Simulation summary

reaction Al(CH3CH(CH2)CH3)3* → Al(CH3CH(CH2)CH3)2* + CH3CH(CH2)CH3* on Al-terminated RuAl(100) precovered with 1.9 Me-amd per nm², 1.61 nm² cell, Me-amd: N,N'-dimethylacetamidinate; rev-vdW-DF2 (remark: this method missed its lab check on clean surfaces' barriers; the barrier may be far too high, as the path may not begin at the reactant's lowest pose; the saddle has no imaginary mode on a rigid slab; the clean surface was searched harder than the layer); transition-state energy relative to that on the clean surface, both referenced to the gas phase: 0.23 eV
fragmentation of adsorbed Si<sub>2</sub>Cl<sub>6</sub> into adsorbed SiCl<sub>2</sub>SiCl<sub>3</sub> and one chlorine adatom on the Si-terminated (111) face of C54 TiSi<sub>2</sub> precovered with iodine at an areal density of 5.1 atoms/nm², 1.36 nm² of surface per periodic cell; rev-vdW-DF2 (remark: this method missed its lab check on clean surfaces' barriers; the layer rearranges into a higher form than its reference, and a lower one may exist; only an estimate, as no saddle converged; it binds differently on the clean surface); transition-state energy relative to that on the clean surface, both referenced to the gas phase: 1.92 eV
reaction chd* → cyclo[CH2CHCHCHCHCH]* + H* on Ru(0001) precovered with 2.9 tmm per nm², 1.02 nm² cell, chd: 1,3-cyclohexadiene, tmm: trimethylenemethane; optB88-vdW//rev-vdW-DF2 (remark: the same calculation in rev-vdW-DF2 missed its lab check on clean surfaces' barriers; it binds differently on the clean surface); transition-state energy relative to that on the clean surface, both referenced to the gas phase: 3.06 eV
reaction Pt(CH3)3(Cp)* → Pt(cyclo[CCHCHCHCH])(CH3)3* + H* on Si-terminated PtSi(011) (axes b < a < c) precovered with 17.7 Pt per nm², 1.58 nm² of surface per periodic cell; rev-vdW-DF2 (remark: this method missed its lab check on clean surfaces' barriers; the surface itself rearranges; the clean surface was searched harder than the layer; it binds differently on the clean surface); transition-state energy relative to that on the clean surface, both referenced to the gas phase: -0.74 eV
WBr5(ads) → WBr4(ads) + Br(ads) on tetragonal WSi2(112) (Si termination, Br precoverage 5.6 nm⁻²), 1.24 nm² surface supercell; r2SCAN+rVV10//rev-vdW-DF2 (remark: the same calculation in rev-vdW-DF2 missed its lab check on clean surfaces' barriers; the layer has a lower arrangement that the search missed; the surface itself rearranges; the layer rearranges into a lower form than its reference; it binds differently on the clean surface); transition-state energy relative to that on the clean surface, both referenced to the gas phase: 4.49 eV
dissociation of adsorbed CH<sub>3</sub>CH<sub>2</sub>I into adsorbed CH<sub>3</sub>CHI and H on I-precovered Mo(110) (5.3 I atoms per nm²), 1.12 nm² of surface per periodic cell; RPBE//rev-vdW-DF2 (remark: the barrier may be too high, as the path starts above the reactants' lowest state; the layer rearranges into a higher form than its reference, and a lower one may exist; the clean surface's value is doubtful); transition-state energy relative to that on the clean surface, both referenced to the gas phase: 1.89 eV
cleavage of C<sub>2</sub>H<sub>2</sub>* into CHC* + H* on a δ-Ni<sub>2</sub>Si(100) slab (cell axes b < a < c) terminated by Ni and pre-covered by 19.1 Si per nm², 1.05 nm² of surface per periodic cell; r2SCAN+rVV10//rev-vdW-DF2 (remark: the same calculation in rev-vdW-DF2 missed its lab check on clean surfaces' barriers; the surface itself rearranges; only an estimate, as no saddle converged); transition-state energy relative to that on the clean surface, both referenced to the gas phase: 0.11 eV
reaction Ti(N(CH3)2)2Cl2* → Ti(N(CH3)2)Cl2* + N(CH3)2* on Al-terminated Al3Ti(110) precovered with 17.9 Ti per nm², 1.4 nm² of surface per periodic cell; optB88-vdW//rev-vdW-DF2 (remark: the same calculation in rev-vdW-DF2 missed its lab check on clean surfaces' barriers; the surface itself rearranges; the program warned about an electronic state); transition-state energy relative to that on the clean surface, both referenced to the gas phase: -4.04 eV
hydrogen loss from adsorbed CH<sub>3</sub>CH<sub>2</sub>I (CH<sub>3</sub>CH<sub>2</sub>I* → CH<sub>3</sub>CHI* + H*) on the Rh(111) slab carrying 1.9 preadsorbed C5H4Me groups per nm², 1.57 nm² of surface per periodic cell; rev-vdW-DF2 (remark: this method missed its lab check on clean surfaces' barriers; only an estimate, as no saddle converged; the clean surface's cell may differ in width; the clean surface's value is doubtful; further bonds break past the saddle; the top lies below the separated reactants or products); transition-state energy relative to that on the clean surface, both referenced to the gas phase: 0.22 eV
the reaction Al(CH3)3I* → Al(CH3)3* + I* on Al-terminated Al3Ta(110) precovered with 8.6 C per nm², 1.4 nm² cell; RPBE//rev-vdW-DF2 (remark: the layer has a lower arrangement that the search missed; the surface itself rearranges; counts from the reactant's rearranged layer; may include a further rebuilding of the surface; the saddle is mainly another motion than the bond's breaking; the clean surface's value is doubtful); transition-state energy relative to that on the clean surface, both referenced to the gas phase: -0.68 eV
Ni(PF<sub>3</sub>)<sub>4</sub>* ⟶ Ni(PF<sub>3</sub>)<sub>3</sub>* + PF<sub>3</sub>* on Ni/Si-terminated NiSi(111) with a prior PF<sub>3</sub> areal density of 1.9 per nm², 1.54 nm² of surface per periodic cell; r2SCAN+rVV10//rev-vdW-DF2 (remark: the same calculation in rev-vdW-DF2 missed its lab check on clean surfaces' barriers; the clean surface was searched harder than the layer); transition-state energy relative to that on the clean surface, both referenced to the gas phase: -0.11 eV
the reaction Si3H8* → SiH3SiH2* + SiH3* on Si-terminated TaSi2(10-12) precovered with 7.9 CH3O per nm², 1.53 nm² cell; optB88-vdW//rev-vdW-DF2 (remark: the same calculation in rev-vdW-DF2 missed its lab check on clean surfaces' barriers; the layer has a lower arrangement that the search missed; the surface itself rearranges; counts from the reactant's rearranged layer; the top may be too high, as its layer is in a higher form than the reactant's; the search may have missed a lower arrangement of the layer; may include a further rebuilding of the surface; getting through the layer probably has a higher barrier; only an estimate, as no saddle converged; it binds differently on the clean surface; the clean surface's value is doubtful); transition-state energy relative to that on the clean surface, both referenced to the gas phase: 2.15 eV
CH<sub>3</sub>CH<sub>2</sub>I* → CH<sub>2</sub>CH<sub>2</sub>I* + H* on acac-precovered Ir(111) (3.1 acac/nm²), 1.61 nm² cell, acac: acetylacetonate; r2SCAN+rVV10//rev-vdW-DF2 (remark: the same calculation in rev-vdW-DF2 missed its lab check on clean surfaces' barriers; the layer has a lower arrangement that the search missed; the barrier may be too high, as the path starts above the reactants' lowest state; the layer rearranges into a higher form than its reference, and a lower one may exist; the search may have missed a lower arrangement of the layer; it binds differently on the clean surface; the clean surface's cell may differ in width); transition-state energy relative to that on the clean surface, both referenced to the gas phase: 1.99 eV
reaction SiH3Cl* → SiH3* + Cl* on Si-terminated tetragonal MoSi2(112) precovered with 3.6 (Cp) per nm², 1.65 nm² of surface per periodic cell; optB88-vdW//rev-vdW-DF2 (remark: the same calculation in rev-vdW-DF2 missed its lab check on clean surfaces' barriers; the barrier may be too high, as the path starts above the reactants' lowest state; the layer rearranges into a higher form than its reference, and a lower one may exist; the search may have missed a lower arrangement of the layer; the clean surface's cell may differ in width); transition-state energy relative to that on the clean surface, both referenced to the gas phase: 0.88 eV
elementary step SiH<sub>2</sub>I<sub>2</sub>(ads) → SiHI<sub>2</sub>(ads) + H(ads) on CsCl-structured RuSi(110) terminated by both Ru and Si, at a trimethylenemethane precoverage of 2.1 nm⁻², 0.97 nm² cell, tmm: trimethylenemethane; RPBE//rev-vdW-DF2 (remark: the surface itself rearranges; the layer rearranges into a higher form than its reference, and a lower one may exist; the barrier may be too low, as DFT didn't follow the whole path; the clean surface's value is doubtful); transition-state energy relative to that on the clean surface, both referenced to the gas phase: 0.81 eV
reaction Co(tmeda)Cl2* → Co(CH3N(CH2)CH2CH2N(CH3)CH3)Cl2* + H* on Co/Si-terminated CoSi(100) precovered with 6.4 Cl per nm², 1.56 nm² cell, tmeda: tetramethylethylenediamine; rev-vdW-DF2 (remark: this method missed its lab check on clean surfaces' barriers; the barrier may be too low, as DFT didn't follow the whole path; the clean surface was searched harder than the layer; it binds differently on the clean surface); transition-state energy relative to that on the clean surface, both referenced to the gas phase: 2.54 eV
Si<sub>3</sub>H<sub>8</sub>* scission to SiH<sub>3</sub>SiH<sub>2</sub>SiH<sub>2</sub>* + H* on Si-terminated IrSi (011) (axis convention b < a < c) precovered by 5.1 F nm⁻², 1.57 nm² of surface per periodic cell; optB88-vdW//rev-vdW-DF2 (remark: the same calculation in rev-vdW-DF2 missed its lab check on clean surfaces' barriers; the clean surface's value is doubtful); transition-state energy relative to that on the clean surface, both referenced to the gas phase: -0.22 eV
SiH<sub>3</sub>CH<sub>3</sub>(ads) → CH<sub>3</sub>(ads) + SiH<sub>3</sub>(ads) on NbSi<sub>2</sub>(10-12) (Si termination, Nb precoverage 16.9 nm⁻²), 1.53 nm² of surface per periodic cell; RPBE//rev-vdW-DF2 (remark: the surface itself rearranges; the layer rearranges into a lower form than its reference; the layer is metastable; the clean surface was searched harder than the layer; only an estimate, as no saddle converged); transition-state energy relative to that on the clean surface, both referenced to the gas phase: -2.19 eV
the reaction Co(Me-amd)2* → Co(CH3NC(CH2)NCH3)(Me-amd)* + H* on Si-terminated CoSi2(111) precovered with 8.1 H per nm², 1.49 nm² cell, Me-amd: N,N'-dimethylacetamidinate; RPBE//rev-vdW-DF2 (remark: the layer has a lower arrangement that the search missed; the clean surface was searched harder than the layer); transition-state energy relative to that on the clean surface, both referenced to the gas phase: 0.65 eV
Si<sub>3</sub>H<sub>8</sub>* dissociation into SiH<sub>3</sub>SiH<sub>2</sub>SiH<sub>2</sub>* and H* on Si-terminated NiSi<sub>2</sub>(111) with 15.6 preadsorbed Ni atoms per nm², 1.15 nm² of surface per periodic cell; r2SCAN+rVV10//rev-vdW-DF2 (remark: the same calculation in rev-vdW-DF2 missed its lab check on clean surfaces' barriers; it binds differently on the clean surface); transition-state energy relative to that on the clean surface, both referenced to the gas phase: -3.84 eV
reaction AlH3(N(CH3)3)* → AlH2(N(CH3)3)* + H* on Al/Ni-terminated NiAl(110) precovered with 0.6 iPr-amd per nm², 1.64 nm² cell, iPr-amd: N,N'-diisopropylacetamidinate; RPBE//rev-vdW-DF2 (remark: the clean surface's cell may differ in width); transition-state energy relative to that on the clean surface, both referenced to the gas phase: 0.09 eV
dissociation of adsorbed SiH<sub>3</sub>Cl into adsorbed SiH<sub>3</sub> and adsorbed Cl on the Si-terminated (011) surface of MnP-type RhSi (b < a < c setting) precovered with 10.1 F per nm², 1.58 nm² of surface per periodic cell; r2SCAN+rVV10//rev-vdW-DF2 (remark: the same calculation in rev-vdW-DF2 missed its lab check on clean surfaces' barriers; the layer has a lower arrangement that the search missed; the barrier may be too high, as the path starts above the reactants' lowest state; the surface itself rearranges; counts from the reactant's rearranged layer; the top may be too high, as its layer is in a higher form than the reactant's; may include a further rebuilding of the surface; a lower path, on which other bonds change too, may exist; DFT didn't follow the whole path; it binds differently on the clean surface; the clean surface's value is doubtful); transition-state energy relative to that on the clean surface, both referenced to the gas phase: 3.50 eV
the reaction HI* → H* + I* on Al/Ir-terminated IrAl(110) precovered with 4.9 I per nm², 1.02 nm² cell; r2SCAN+rVV10//rev-vdW-DF2 (remark: the same calculation in rev-vdW-DF2 missed its lab check on clean surfaces' barriers; the clean surface's value is doubtful); transition-state energy relative to that on the clean surface, both referenced to the gas phase: 0.31 eV